amorphous InGaZnO4 (cooled at 270 K/ps), Zn atom (bonded to 6 O; to 4 O without the defect; 3.46 Å from the defect) at an O vacancy (charge +2; the missing O was bonded to 1 In, 1 Ga and 2 Zn; nearest metals Ga at 2.2 Å, In at 2.4 Å, Zn at 2.7 Å, Zn at 2.9 Å and Ga at 3.3 Å) by HSE06 on r2SCAN geometries (remark: such values missed their lab check; a learned potential made the glass) → ⁶⁷Zn NQCC (C_Q) -19.4 MHz